First-principles data

At the r2SCAN level, Tl3AsSe4 in #62 shows an ε_∞ (r2SCAN) of 9.13.